DFT results

DFT (r2SCAN) predicts that SnCuZr (Pnma, #62) has a mean Zr Bader volume of 16.2 Å3, a mean Cu Bader volume of 15.8 Å3 and a mean Sn Bader volume of 23.9 Å3.
DFT (r2SCAN) predicts that GaAu8Mg2 (Immm, #71) has a mean Mg Bader volume of 5.6 Å3, a mean Au Bader volume of 21.5 Å3 and a mean Ga Bader volume of 11.4 Å3.
r2SCAN+rVV10 gives ZnBi2F12 (P-1, #2) a mean Bi Bader volume of 11.7 Å3, a mean Zn Bader volume of 8.3 Å3 and a mean F Bader volume of 14.0 Å3.
DFT (r2SCAN) gives MnTiSb (Pnma, #62) a mean Ti Bader volume of 12.5 Å3, a mean Mn Bader volume of 14.4 Å3 and a mean Sb Bader volume of 28.1 Å3.